Y₂HfS₅ [Cmcm]; r²SCAN+rVV10 shifted to the HSE06 gap; long-wavelength index of refraction 2.38; ε_inf 5.65; RI at 589 nm 2.54; zero-frequency electronic birefringence Δn(0) 0.092; birefringence (λ = 589 nm) 0.118; V-number 11
sillenite-type Bi₁₂GaO₂₀; r²SCAN; ε′(633 nm) 5.5; imaginary dielectric function ε2(633 nm) 0.42
SrHf₃N₄ [P6₃/mmc]; r²SCAN; Hf 5d PDOS per atom integrated over occupied states 2.3; occupied Hf 5d band center relative to the Fermi level -4.72 eV; N 2p PDOS per atom integrated over occupied states 4.3; occupied N 2p band center relative to the Fermi level -4.90 eV
KCu₄Cl₇ [Pmn2₁]; r²SCAN+U+rVV10; zz component of the K electric-field-gradient tensor in its principal axis system -0.35 ×10²¹ V/m²; electric field gradient asymmetry η at the potassium nucleus 0.44; absolute value of eQV_zz/h at the potassium nucleus 0.516 MHz; frequency of the uppermost K NQR line 0.266 MHz
YIrIn₅ [P4/mmm]; r²SCAN; interband imaginary permittivity ε″ at 0.5 eV 38; interband imaginary permittivity ε″ at 0.75 eV 39; interband imaginary permittivity ε″ at 1 eV 32; interband imaginary permittivity ε″ at 1.25 eV 25; interband imaginary permittivity ε″ at 1.5 eV 23; interband imaginary permittivity ε″ at 2 eV 25
V4O5F7 [P1]; r²SCAN+U; formation energy relative to the convex hull 28 meV per atom; crystallographic density Dx 3.46 g cm⁻³
Cs₂KMn₃F₁₂ [C2/c]; r²SCAN+U; F 2p PDOS per atom integrated over occupied states 5.7; mean energy of the filled fluorine 2p states measured from the valence band edge -3.70 eV
Mg₂Ni₃In₂ [R3m]; r²SCAN; bulk elastic modulus 98 GPa
CuZn₂Cl₆ [C2/c]; r²SCAN+U+rVV10; saturation magnetic polarisation Js 0.055 T
Mg₂Ir₅GaB₂ [P4/mbm]; r²SCAN; absolute value of eQV_zz/h at the gallium nucleus 19.1 MHz; frequency of the uppermost Ga NQR line 9.56 MHz; zz component of the B electric-field-gradient tensor in its principal axis system 0.30 ×10²¹ V/m²; electric field gradient asymmetry η at the boron nucleus 0.18; absolute value of eQV_zz/h at the boron nucleus 0.294 MHz; frequency of the uppermost B NQR line 0.148 MHz
Cu₂ZrTe₃ [C2/m]; r²SCAN+rVV10; elastic tensor component C11 90.8 GPa; elastic tensor component C12 27.6 GPa; elastic tensor component C13 27.5 GPa; elastic tensor component C22 98.3 GPa; elastic tensor component C23 31.6 GPa; elastic tensor component C33 83.8 GPa
Fe₃RhIr₁₂ [P4/mmm]; r²SCAN; largest spin magnetic moment in an atom-centered sphere 3.24 μ_B